Calculated properties

1. GeTe [P4/m], (001) surface, 9.9 Å film: r2SCAN surface energy 0.34 J/m²
2. Nb8Fe (010) surface [Fmmm, #69], 14.5 Å film: HISS (remark: doubtful: it includes the strain energy of another functional's geometry) surface energy 2.55 J/m²
3. La2Ni2Ga (110) surface [Cmmm, #65], 11.3 Å film: rev-vdW-DF2 (remark: doubtful: it includes the strain energy of another functional's geometry) surface energy 1.32 J/m²
4. MgYCuP2 [P3m1], (11-20) surface, 16.0 Å film: rMS-RPBEl (remark: doubtful: it includes the strain energy of another functional's geometry) surface energy 0.97 J/m²
5. EuHBr (europium hydride bromide) [P4/nmm, #129], (100) slab, 10.1 Å film: r2SCAN (remark: doubtful: it includes the strain energy of another functional's geometry) surface energy 0.57 J/m²
6. Co2NiAl3 [P4/mmm], (101) surface, 10.7 Å film: r2SCAN surface energy 2.76 J/m²
7. Co2Pt [C2/m], (100) surface, 3.9 Å film: HSEsol (remark: doubtful: it includes the strain energy of another functional's geometry) surface energy 2.06 J/m²
8. Hf2TlC [P63/mmc], (10-10) surface, 14.3 Å film: vdW-DF2 (remark: doubtful: it includes the strain energy of another functional's geometry) surface energy 1.83 J/m²
9. VCo5 (010) surface [Cmmm, #65], 10.5 Å film: PBEsol (remark: doubtful) surface energy 3.06 J/m²
10. La3PdGa3Ge2 [P-62m], (10-10) surface, 12.5 Å film: PBEsol surface energy 0.98 J/m²
11. SrMg3La2 (110) surface [P4/mmm, #123], 11.3 Å film: r2SCAN surface energy 0.72 J/m²
12. LaRuIn (10-10) surface [P-62m, #189], 6.4 Å film: HSE06 (remark: doubtful: it includes the strain energy of another functional's geometry) surface energy 0.90 J/m²